Ba-Cu-Zn compound Ba2CuZn (No. 194), (10-10) slab, t_film = 3.9 Å | PET-OMat-S (machine-learned potential) | surface energy γ: 0.49 J/m²
Na2AgAsS4 (No. 82), (100) slab, t_film = 7.0 Å | LDA (remark: doubtful: it includes the strain energy of another functional's geometry) | surface energy γ: 0.35 J/m²